DFT results

compound, system, theory, remark, result
reaction Ir(EtCp)(chd)* → Ir(chd)* + (EtCp)* on Ir(211), "chd: 1,3-cyclohexadiene", r2SCAN+rVV10//rev-vdW-DF2, "the same calculation in rev-vdW-DF2 missed its lab check; an adsorbate's ring lies on the surface, and has nearly left its metal", energy barrier for the surface reaction from the adsorbed initial state 0.11 eV
surface reaction CH2CHCHC_ads → CHCHCHC_ads + H_ads on single-crystal Rh(100), -, rev-vdW-DF2, this method missed its lab check, energy barrier for the surface reaction from the adsorbed initial state 0.36 eV
the reaction HCOOH* → HCOO* + H* on Mo(110) precovered with 1.7 (CH3)3CN per nm², 1.75 nm² cell, RPBE//rev-vdW-DF2, further bonds break past the saddle, energy barrier for the surface reaction from the adsorbed initial state 0.48 eV; reverse activation barrier from the separately adsorbed products 1.72 eV